DFT results

Crystal & Space group & Case & Method & Remark & Result \\
\hline
tetragonal Zr$_{4}$Si$_{7}$(112) surface & P$\bar{4}$m2 & - & r²SCAN & - & E$_{surf}$ 1.66 J/m2 \\
NaCuInAlTe4 & I-4 & - & r²SCAN & - & r2SCAN electronic dielectric constant 8.01 \\
tetragonal ZnHgGeTe$_{4}$ & I$\bar{4}$ & - & r²SCAN+rVV10 & - & bulk elastic modulus 31 GPa \\
hexagonal Nb$_{3}$ScO$_{6}$ & P$\bar{6}$2m & - & HSE & - & calculated minimum direct band gap 2.04 eV; calculated E$_{g}$^SOC 1.47 eV; volumetric mass density 5.88 g/cc; energy above the lowest-energy combination of other phases 15 meV atom⁻¹ \\
triclinic ThAlGa$_{3}$BaN$_{6}$ & P1 & - & r²SCAN & without LO-TO splitting & highest optical phonon frequency at Γ 819 cm⁻¹ \\
tetragonal ZrMn$_{3}$Rb$_{4}$O$_{2}$F$_{10}$ & P4/mmm & - & r²SCAN+rVV10 & - & modulus of elasticity in shear 45 GPa; Young's modulus E 116 GPa \\
monoclinic Ir$_{5}$In$_{3}$S$_{12}$ & C2/c & spin polarisation off & r²SCAN+rVV10 & - & volumetric mass density 7.20 g/cc; cohesive energy E$_{c}$ 4.65 eV per atom \\
hexagonal MoScC$_{2}$ & P6$_{3}$/mmc & - & linear response in r²SCAN & - & electron-phonon mass enhancement parameter λ 2.71 \\